{"formula": "ZnCd2MgSe4", "sg": "Amm2, No. 38", "case": "point defect Na_Mg, 1 out of 4", "xc": "r2SCAN meta-GGA", "lattice constant a [Å]": 4.232, "lattice constant b [Å]": 8.433, "lattice constant c [Å]": 12.04, "mean distance from the doped site to its 4 nearest neighbours [Å]": 2.720, "change in volume per atom [%]": 1.132}
{"formula": "SrH2", "case": "thin (001)-oriented layer, thickness ~14 Å, Cl replacing the outermost H atoms", "xc": "PBE+D3(BJ)", "electron affinity [eV]": 2.47}
{"formula": "NiSnBr6", "sg": "R3", "xc": "DFT (PBEsol)", "magnetic moment [μB per atom]": 0.25}
{"formula": "ferroelectric LiTaO3", "sg": "R3c", "case": "(11-20) surface, 10.3 Å film", "xc": "RPBE", "surface energy [J/m²]": 1.02}
{"formula": "VTiP2S6", "sg": "C2, No. 5", "xc": "PBE+D3(BJ)", "remark": "doubtful", "magnetic moment [μB per atom]": 0.10}
{"formula": "InLiS2", "sg": "R3m, No. 160", "xc": "PBE+D3", "hole mass (harmonic mean over directions) [m_e]": 0.799}
{"formula": "NbTa5C3", "sg": "Cm, No. 8", "case": "vanadium replacing tantalum (site 1 of 5), x_V = 20%", "xc": "r2SCAN meta-GGA", "lattice constant a [Å]": 15.96, "lattice constant b [Å]": 3.090, "lattice constant c [Å]": 4.893, "mean distance from the doped site to its 3 nearest neighbours [Å]": 2.082, "change in volume per atom [%]": -3.242}
{"formula": "ReMo2S6", "sg": "Cm, No. 8", "xc": "DFT-LDA", "remark": "doubtful", "density of states within about 0.4 eV of the Fermi level [states/eV per atom]": 0.410}
{"formula": "M'-YTaO4", "sg": "P2/c", "case": "(010) surface, 10.8 Å film", "xc": "PET-OMat-S (machine-learned potential)", "surface energy [J/m²]": 0.59}
{"formula": "(10-10)-oriented wurtzite InAs surface", "sg": "P6_3mc, No. 186", "case": "thickness t = 15.1 Å", "xc": "DFT (PBE)", "ionization energy [eV]": 4.85, "lab value": "InAs (F-43m): ionisation energy 5.42 eV"}
{"formula": "NbTaHfC3", "sg": "Imm2, No. 44", "case": "neutral point defect Vac_C (site 2 of 3), 30-atom host supercell, chemical potentials taken from the elemental phases", "xc": "PET-MAD-S 1.6 (machine-learned potential)", "formation energy [eV]": 1.06}
{"formula": "melilite-type ZnBa2Ge2O7", "case": "neutral point defect Ge_i, periodic cell with 24 atoms", "xc": "r2SCAN meta-GGA", "computed widest gap near the Fermi level [eV]": 2.492, "computed gap between filled and empty levels [eV]": 2.492}